Simulation summary

formula & symmetry & case & functional & remark & electronic thermal conductivity by Wiedemann Franz at 300 K [W/(m K)] & lattice thermal conductivity [W/(m K)] & isotopically pure lattice thermal conductivity [W/(m K)] & lattice thermal conductivity in 100 nm grains [W/(m K)] & lattice thermal diffusivity [mm²/s] & isochoric heat capacity [MJ/(m³ K)] & heat capacity weighted anharmonic linewidth percent of frequency \\
\hline
IrGe & Pnma & at 300 K & DFT-r2SCAN & metallic, and in good metals electrons carry most of the heat; the lattice part leaves out scattering by electrons, so may be too high & 21 & 4.2 & 4.3 & 2.8 & 1.7 & 2.51 & 2.6 \\